Calculated properties

PBE run on MgMn2Ir in Ama2, #40 (remark: not the ground state; doubtful) finished: E_form = 0.03 eV per atom
PBEsol run on Ge5Si7 in P1, Ga substituting for Ge (site 5 of 5), 1 in 10 finished: calculated largest eigenvalue gap in the neighborhood of the Fermi level = 0.289 eV, calculated HOMO-LUMO energy gap ΔE_HL = 0.000 eV
PBEsol run on insizwaite (platinum dibismuthide) finished: E_form = -0.24 eV per atom
r²SCAN+D3(BJ) run on Sn3SSe5 in Cm, sheet, 2 layers finished: cleavage energy E_cl = 0.30 J/m2